Simulation summary

formula  system  theory  total spin moment m<sub>s</sub> of the cell [μB]  maximum site-projected spin moment [μB]
geikielite (TiMgO<sub>3</sub>)  Cu<sub>Ti</sub> center, dopant: Cu, 7.14%  AK13  0.997  0.445